Formula & Theory & Eckart κ(T) for the highest transition state at T = 100 °C & Eckart κ(T) for the highest transition state at T = 200 °C & Eckart κ(T) for the highest transition state at T = 300 °C & Eckart κ(T) for the highest transition state at T = 400 °C \\
\hline
gas-phase formation of SiHF$_3$ and CH$_4$ from SiHF$_2$CH$_3$ and HF by protonolysis & ωB97M-V//ωB97X-D3(BJ) & 1.9 & 1.5 & 1.3 & 1.2 \\
vapor-phase conversion of MoBr$_4$ and SiH$_2$Cl$_2$ into MoHBr$_3$ and SiHBrCl$_2$ by exchange of ligands & ωB97M-V//ωB97X-D3(BJ) & 1 & 1 & 1 & 1 \\
the gas-phase protolysis Pt(MeCp)(CH3)2Cl + HCl → Pt(MeCp)(CH3)Cl2 + CH4 & ωB97M-V//ωB97X-D3(BJ) & 1.2 & 1.1 & 1.1 & 1.1 \\
gas-phase protolysis Nb((CH3)3CN)(N(CH3)2)3 + (CH3)3CNH2 → Nb((CH3)3CNH)((CH3)3CN)(N(CH3)2)2 + HN(CH3)2 & ωB97M-V//ωB97X-D3(BJ) & 2.9 & 2 & 1.7 & 1.5 \\